Simulation summary

Cr₃VSi₄ (#146) (biaxial ε∥ = +2.4%, (0001) plane) was studied in PBEsol, where its average volume per atom equals 12.4 Å^3/atom.

Within LDA, CsMnI₃ (cesium manganese iodide) (#194) (remark: doubtful) is found to have a conduction-band effective mass of 1.66 m_0.

Within PBEsol, AlInCdO₄ (#160) (+2% [112̄0] uniaxial strain) is found to have an average volume per atom of 12.4 Å^3/atom.

Within PBE+D3(BJ), VSn₃S₈ (#25) is found to have a formation energy from the elements of -0.38 eV/atom.